Calculated properties

We ran vdW-DF on NaGeSb (R3m) and found that its shear modulus (Hill average) is 13.99 GPa, its Young's modulus (Hill average) is 35.35 GPa, its elastic constant C11 is 55.12 GPa, its elastic constant C12 is 12.28 GPa, its elastic constant C13 is 15.56 GPa and its elastic constant C33 is 32.33 GPa.

We ran PBEsol on AgCdInS3 (Cm) and found that its shear modulus (Hill average) is 16.14 GPa, its Young's modulus (Hill average) is 44.54 GPa, its Poisson's ratio (Hill average) is 0.380, its longitudinal speed of sound in a polycrystal is 4.107 km/s, its transverse speed of sound in a polycrystal is 1.808 km/s and its elastic Debye temperature is 210.1 K.